compound  symmetry  system  functional  result
tetragonal Pt6RhRu  P4/mmm  neutral C_i, 32-atom cell  DFT (PBEsol)  density of states within about 0.4 eV of the Fermi energy 1.357 states/eV per atom
monoclinic Al3InN4  Pm  neutral V_N (site 4 of 8), 32-atom cell  r2SCAN meta-GGA  mean radial displacement of the defect's first coordination shell (positive outward) -0.019 Å; greatest distance moved by any host atom 0.184 Å
triclinic Al4As3B2N2P  P1  -  HSE06 hybrid DFT  computed bandgap 0.8 eV
Co2Al5  P63/mmc  Sn substituting for Al (next to 10 Al and 3 Co), 1 in 20  vdW-DF  density of states within about 0.4 eV of the Fermi energy 0.291 states/eV per atom
tetragonal Ba2Ga3SiZn4  P-4m2  neutral V_Ga (4-fold site), 30-atom cell, from the pure elements  MACE-MPA-0 (machine-learned potential)  formation energy E_f 0.6 eV
tetragonal La2MgN2  I4/mmm  (100) face, 9.3 Å film  r2SCAN meta-GGA  computed bandgap 0.0 eV
TaRh3  P63/mmc  (0001) surface, 8.8 Å film  TM  density of states within about 0.2 eV of the Fermi energy 1.217 states/eV per atom
CdHg2ZnS4  P3m1  (11-20) surface, 10.1 Å film  HSEsol  ionization potential (IP) 6.3 eV